Computed values

1. L12 PtNi3 (Pm-3m), Na substituting for Ni, 1 in 24: r²SCAN electronic density of states near the Fermi level (within about 0.4 eV) 1.080 states/eV per atom, spin polarization around the Fermi energy -70.97 %, total spin moment m<sub>s</sub> of the cell 21.91 μB, largest single-site spin moment (m<sub>max</sub>) 0.994 μB
2. monoclinic YSc<sub>2</sub>InN (P2/m), W<sub>Sc</sub>, sublattice concentration 1/12: GGA-PBEsol electronic density of states near the Fermi level (within about 0.4 eV) 0.498 states/eV per atom